{"compound": "a-InGaZnO4 model prepared by cooling at 270 K/ps", "system": "hydroxyl's O at interstitial H (charge +1)", "method": "HSE06 ΔSCF on r2SCAN geometries", "remark": "a learned potential made the glass; without the cell's charged background, about 0.2 eV higher per unit of positive charge; some sites include a lasting rearrangement of the glass", "core-level O 1s binding-energy shift (relative to its element's mean in the defect-free film, mean over 32 sites) [eV]": 1.60, "core-level O 1s binding-energy shift (relative to its element's mean in the defect-free film, lowest of 32 sites) [eV]": 0.33, "core-level O 1s binding-energy shift (relative to its element's mean in the defect-free film, highest of 32 sites) [eV]": 2.53, "core-level O 1s binding-energy shift (relative to its element's mean in the defect-free film, mean over the 6 sites where it's bonded to 2 In and 1 Zn) [eV]": 1.46, "core-level O 1s binding-energy shift (relative to its element's mean in the defect-free film, mean over the 4 sites where it's bonded to 1 In and 1 Ga) [eV]": 1.77, "core-level O 1s binding-energy shift (relative to its element's mean in the defect-free film, mean over the 6 sites where it's bonded to 1 In, 1 Ga and 1 Zn) [eV]": 1.79}
{"compound": "MgO", "space_group": "Fm-3m", "system": "recoiling O atom, single 35.7 eV recoil along [0.59 -0.85 -1] in a 184-atom cell at 0 K, 6-fold Mg coordination, launched 46° from the vector to a bonded neighbour, initial line of flight passing 0.8 Å from the Mg atom 3.5 Å ahead", "method": "r2SCAN molecular dynamics", "kinetic energy of the struck atom (at 27.68 fs) [eV]": 0.66, "kinetic energy of the struck atom (at 42.84 fs) [eV]": 0.65, "kinetic energy of the struck atom (at 62.86 fs) [eV]": 0.24, "kinetic energy of the struck atom (at 93.24 fs) [eV]": 0.56, "kinetic energy of the struck atom (at 139.22 fs) [eV]": 0.22, "kinetic energy of the struck atom (at 211.3 fs) [eV]": 0.27}
{"compound": "amorphous HfO2 with 6.7 OH/nm²", "system": "reaction [C2H3O2]* + HfCp(NMe2)3 → NMe2* + [C2H3O2]Hf(C5H5)(NMe2)2* (HfCp(NMe2)3 = (cyclopentadienyl)tris(dimethylamido)hafnium) at a full inhibitor layer of acetic acid (bound by AcOH + OH* → C2H3O2* + H2O; 6.7 per nm²), less one molecule per cell,, 1.19 nm² supercell", "method": "r2SCAN+rVV10", "remark": "one patch of a glass that a learned potential made", "Bader charge of the reacting O atom at the transition state [e]": -1.32, "Bader charge of the reacting N atom at the transition state [e]": -1.18}
{"compound": "complex formation equilibrium [In(H2O)6]³⁺ + C2H6O7P2²⁻ ⇄ [In(C2H6O7P2)(H2O)4]⁺ + 2 H2O in aqueous medium", "system": "ligand, in any protonation state: 1-hydroxyethane-1,1-diphosphonate", "method": "PBE0-D3(BJ)/SMD//B3LYP-D4 with 12 explicit outer waters", "remark": "the same calculation in ωB97M-V/SMD missed its lab check; the method's mean absolute error on like measurements is 2.2 log units", "log10 of the binding constant at 25 °C": 11.8}